LiHSe (space group Cc), -1.6% uniaxial strain along [001]
functional: r2SCAN meta-GGA
calculated direct gap Eg,dir: 3.224 eV

C5Si4Zr (space group I-4), using the TiSi4C5 cell parameters
functional: HSE06 hybrid DFT
calculated direct gap Eg,dir: 2.820 eV

BrCaNSr (space group R-3m), using the SrCaNI cell parameters
functional: HSE06 hybrid DFT
calculated direct gap Eg,dir: 2.873 eV

BrCN (space group Pmmn), at p = 8 GPa
functional: DD-RSH-CAM
calculated direct gap Eg,dir: 7.470 eV